DFT results

## Ni3Sn-type Ni$_{3}$In, In-site Nb (NbIn), 1/6 substitution
r2SCAN meta-GGA results
N(E) within ~0.4 eV of E$_{F}$: 0.951 states/eV per atom
largest on-site spin moment: 0.159 μ_B